{"formula": "the reaction CH3OH* → CH3O* + H* on Ru(0001) precovered with 1.3 dmpd per nm²", "case": "1.59 nm² cell, dmpd: 2,4-dimethylpentadienyl", "xc": "harmonic transition-state theory on RPBE//rev-vdW-DF2", "remark": "any barrier to entering the layer is left out", "log10 of the reactive sticking probability at 300 °C, assuming no blocking by the layer": -8.3}
{"formula": "reaction CH3OH* → CH2OH* + H* on Ir(211) precovered with 1.6 hfac per nm²", "case": "1.82 nm² cell, hfac: hexafluoroacetylacetonate", "xc": "harmonic transition-state theory on RPBE//rev-vdW-DF2", "remark": "any barrier to entering the layer is left out", "log10 of the reactive sticking probability at 300 °C, assuming no blocking by the layer": -2.3}
{"formula": "the reaction NH3* → NH2* + H* on Mo(110) precovered with 6.2 I per nm²", "case": "1.12 nm² cell", "xc": "harmonic transition-state theory on rev-vdW-DF2", "remark": "this method missed its lab check on clean surfaces' barriers; any barrier to entering the layer is left out", "log10 of the reactive sticking probability at 300 °C, assuming no blocking by the layer": -3.6}
{"formula": "dissociation step *RhCl(CO)2 → *RhCl(CO) + *CO on Al/Rh(211) with 5.6 Al atoms per nm² already on the surface", "case": "slab cell with a surface area of 1.07 nm²", "xc": "harmonic transition-state theory on RPBE//rev-vdW-DF2", "remark": "may be too fast, as any rise to the separated fragments isn't counted", "log10 of the fraction of gas-phase collisions with the surface that lead to reaction at 300 °C": 0.0}
{"formula": "Si2Cl6* → 2 SiCl3* on Si-terminated NbSi2(10-12) with 13.7 nm⁻² of preadsorbed F", "case": "slab cell with a surface area of 1.53 nm²", "xc": "harmonic transition-state theory on optB88-vdW//rev-vdW-DF2", "remark": "the same calculation in rev-vdW-DF2 missed its lab check on clean surfaces' barriers; the barrier may be too high, as the path starts above the reactants' lowest state; the surface itself rearranges; the layer rearranges into a higher form than its reference, and a lower one may exist; may include a further rebuilding of the surface; no saddle, and the path may rise further; may be too fast, as any rise to the separated fragments isn't counted", "log10 of the reactive sticking probability at 300 °C, assuming no blocking by the layer": -25.5}
{"formula": "reaction Ni(CH2CHCH2)(Cp)* → Ni(Cp)* + CH2CHCH2* on Ni/Si-terminated NiSi(111) precovered with 2.6 H per nm²", "case": "slab cell with a surface area of 1.16 nm²", "xc": "harmonic transition-state theory on optB88-vdW//rev-vdW-DF2", "remark": "the same calculation in rev-vdW-DF2 missed its lab check on clean surfaces' barriers; the barrier may be too high, as the path starts above the reactants' lowest state; the layer rearranges into a higher form than its reference, and a lower one may exist; may be too fast, as any rise to the separated fragments isn't counted", "log10 of the reactive sticking probability at 300 °C, assuming no blocking by the layer": -1.5}
{"formula": "SiH3Cl* → SiH2Cl* + H* on Cl-precovered Co/Si-terminated CoSi(100) (8.5 Cl/nm²)", "case": "slab cell with a surface area of 1.17 nm²", "xc": "harmonic transition-state theory on r2SCAN+rVV10//rev-vdW-DF2", "remark": "the same calculation in rev-vdW-DF2 missed its lab check on clean surfaces' barriers; the surface itself rearranges; the slab's lower magnetic state isn't used", "log10 of the reactive sticking probability at 300 °C, assuming no blocking by the layer": -7.7}
{"formula": "Si3H8* → SiH3SiH2* + SiH3* on tetragonal MoSi2(112) (Si-terminated) with 14.5 F/nm² preadsorbed", "case": "slab cell with a surface area of 1.24 nm²", "xc": "harmonic transition-state theory on RPBE//rev-vdW-DF2", "remark": "the layer has a lower arrangement that the search missed; the surface itself rearranges; counts from the reactant's rearranged layer; may include a further rebuilding of the surface; no saddle, and the path may rise further", "log10 of the reactive sticking probability at 300 °C, assuming no blocking by the layer": -27.4}